{"formula": "RuCo2NiSi8", "sg": "Cm", "case": "+4.5% shear strain between [001] and [010]", "xc": "DFT-r2SCAN", "mean distance to the nearest neighbour [Å]": 2.305, "shortest distance from Ru to its first shell of neighbours [Å]": 2.394, "longest distance from Ru to its first shell of neighbours [Å]": 2.435}
{"formula": "Ta₂SnMgO₈", "sg": "Amm2", "case": "(010) biaxial strain, ε∥ = +1%, ε⊥ = 0", "xc": "DFT-PBE", "mean distance to the nearest neighbour [Å]": 1.935, "shortest distance from Ta to its first shell of neighbours [Å]": 1.838, "longest distance from Ta to its first shell of neighbours [Å]": 2.161}
{"formula": "GaAlSe₂Te", "sg": "R3m", "case": "with the lattice vectors of SbGaSe₂Te", "xc": "PBE+D3(BJ)", "mean distance to the nearest neighbour [Å]": 2.663, "mean distance from the Al site to its 6 nearest neighbours [Å]": 2.743}
{"formula": "antifluorite lithium sulfide", "sg": "Fm3̄m", "case": "(001) biaxial strain, ε∥ = +2%, ε⊥ = 0", "xc": "DFT-PBEsol", "mean distance to the nearest neighbour [Å]": 2.481, "shortest distance from S to its first shell of neighbours [Å]": 2.481, "longest distance from S to its first shell of neighbours [Å]": 2.481}
{"formula": "SrPbPBr", "sg": "Pmm2", "case": "on the lattice of BaPbPBr", "xc": "DFT-r2SCAN", "mean distance to the nearest neighbour [Å]": 2.839, "mean distance from the Sr site to its 4 nearest neighbours [Å]": 2.994}
{"formula": "FeCoSi4", "sg": "R-3m", "case": "+2.4% uniaxial strain along [1-100], other dimensions held", "xc": "DFT-PBEsol", "mean distance to the nearest neighbour [Å]": 2.328, "shortest distance from Fe to its first shell of neighbours [Å]": 2.329, "longest distance from Fe to its first shell of neighbours [Å]": 2.339}
{"formula": "Fe3Co4Ni2Ge3", "sg": "P-3m1", "case": "on the lattice of Fe3Co4Ni2Si3", "xc": "DFT-PBE", "mean distance to the nearest neighbour [Å]": 2.418, "mean distance from the Ge site to its first shell of neighbours [Å]": 2.560}
{"formula": "TaBiSr₂O₆", "sg": "Amm2", "case": "+3% shear deformation between [001] and [100]", "xc": "DFT-PBEsol", "mean distance to the nearest neighbour [Å]": 2.084, "shortest distance from Bi to its first shell of neighbours [Å]": 2.208, "longest distance from Bi to its first shell of neighbours [Å]": 2.387}
{"formula": "Sc4Al3N7", "sg": "R-3m", "case": "+2% biaxial strain in the (0001) plane, other dimensions held", "xc": "DFT-r2SCAN", "mean distance to the nearest neighbour [Å]": 2.173, "shortest distance from Al to its first shell of neighbours [Å]": 2.123, "longest distance from Al to its first shell of neighbours [Å]": 2.143}
{"formula": "Bi₃SbTe₆", "case": "nanosheet, +1.6% in-plane biaxial strain", "xc": "DFT-r2SCAN", "mean distance to the nearest neighbour [Å]": 3.073, "height between the outermost atoms [Å]": 7.401, "shortest distance from Bi to its first shell of neighbours [Å]": 3.046, "longest distance from Bi to its first shell of neighbours [Å]": 3.322}
{"formula": "Ge₃SSe₅", "sg": "P3m1", "case": "with the lattice vectors of Sn₃SSe₅", "xc": "rev-vdW-DF2", "mean distance to the nearest neighbour [Å]": 2.648, "mean distance from the Ge site to its 6 nearest neighbours [Å]": 2.653}
{"formula": "VSiC₂", "sg": "P3m1", "case": "with the lattice vectors of WSiC₂", "xc": "DFT-r2SCAN", "mean distance to the nearest neighbour [Å]": 1.926, "mean distance from the V site to its 4 nearest neighbours [Å]": 1.997}
{"formula": "Zn₂Hg₂As₂BrCl", "sg": "P3m1", "case": "with the lattice vectors of Hg₂Zn₂P₂BrCl", "xc": "DFT-PBEsol", "mean distance to the nearest neighbour [Å]": 2.439, "mean distance from the As site to its 4 nearest neighbours [Å]": 2.375}
{"formula": "InFeCo₂", "sg": "Fm3̄m", "case": "with the lattice vectors of Co₂FeAl", "xc": "DFT-PBEsol", "mean distance to the nearest neighbour [Å]": 2.443, "mean distance from the In site to its 8 nearest neighbours [Å]": 2.443}
{"formula": "Ba2RuTaO6", "sg": "P4/mmm", "case": "+3.6% biaxial strain in the (001) plane, other dimensions held", "xc": "DFT-PBEsol", "mean distance to the nearest neighbour [Å]": 2.193, "shortest distance from O to its first shell of neighbours [Å]": 1.954, "longest distance from O to its first shell of neighbours [Å]": 2.100}
{"formula": "Zr₂Hf₂Si₃Ge", "sg": "Pm", "case": "(001) biaxial strain, ε∥ = +2.4%, ε⊥ = 0", "xc": "DFT-PBEsol", "mean distance to the nearest neighbour [Å]": 2.631, "shortest distance from Zr to its first shell of neighbours [Å]": 2.725, "longest distance from Zr to its first shell of neighbours [Å]": 3.010}
{"formula": "rutile titanium dioxide", "case": "(001) biaxial strain, ε∥ = +2.25%, ε⊥ = 0", "xc": "DFT-PBE", "mean distance to the nearest neighbour [Å]": 1.969, "shortest distance from O to its first shell of neighbours [Å]": 1.969, "longest distance from O to its first shell of neighbours [Å]": 2.065}
{"formula": "Ga2S2Se", "sg": "P-3m1", "case": "at 0.5 GPa", "xc": "PBE+D3(BJ)", "remark": "doubtful", "mean distance to the nearest neighbour [Å]": 2.330, "shortest distance from Ga to its first shell of neighbours [Å]": 2.312}
{"formula": "InZr₂C", "sg": "P6₃/mmc", "case": "with the lattice vectors of Ti₂InC", "xc": "DFT-PBEsol", "mean distance to the nearest neighbour [Å]": 2.356, "mean distance from the Zr site to its 3 nearest neighbours [Å]": 2.173}
{"formula": "Ta₃Si₅", "sg": "Pmmm", "case": "with the lattice vectors of Ta₃As₅", "xc": "DFT-r2SCAN", "mean distance to the nearest neighbour [Å]": 2.692, "mean distance from the Si site to its first shell of neighbours [Å]": 2.972}
{"formula": "ZrZnI₆", "sg": "R3", "case": "+3% shear deformation between [112̄0] and [11̄00]", "xc": "PBE+D3(BJ)", "mean distance to the nearest neighbour [Å]": 2.827, "shortest distance from Zn to its first shell of neighbours [Å]": 2.801, "longest distance from Zn to its first shell of neighbours [Å]": 2.890}
{"formula": "MnFePt6", "sg": "Fm-3m", "case": "on the lattice of MnFeNi6", "xc": "DFT-PBE", "mean distance to the nearest neighbour [Å]": 2.515, "mean distance from the Pt site to its 12 nearest neighbours [Å]": 2.515}
{"formula": "cubic strontium titanate", "sg": "Pm3̄m", "case": "+2.4% [110] uniaxial strain, lateral dimensions fixed", "xc": "DFT-PBEsol", "mean distance to the nearest neighbour [Å]": 2.119, "shortest distance from Sr to its first shell of neighbours [Å]": 2.755, "longest distance from Sr to its first shell of neighbours [Å]": 2.821}
{"formula": "GaAuCl₄", "sg": "C2/m", "case": "with the lattice vectors of AuScCl₄", "xc": "PBE+D3(BJ)", "mean distance to the nearest neighbour [Å]": 2.446, "mean distance from the Ga site to its 6 nearest neighbours [Å]": 2.437}